Calculated properties

Within r2SCAN meta-GGA, a neutral vacant Ge site (Va_Ge) (9-fold site) in Hf2TiNi4Ge4 (Immm) (33-atom cell) is found to have an average outward displacement of the defect's nearest neighbors of -0.272 Å and a largest atomic shift in the host crystal of 1.895 Å.
Lu substituting for Ca in orthorhombic CaTiO3 (Pnma) (1 in 8) was studied in r2SCAN meta-GGA, where its substitution energy E_sub equals -0.72 eV.
TiCoGa2 (Cmcm) was studied in GGA-PBEsol, where its electronic DOS in a window of about ±0.2 eV centered on the Fermi energy equals 0.542 states/eV per atom.
Within HSE06 hybrid DFT, a substitutional Ga impurity at the Si site (Ga_Si) in IrPtSi4 (Fddd) (1 in 16) is found to have an electronic DOS in a window of about ±0.4 eV centered on the Fermi energy of 0.204 states/eV per atom.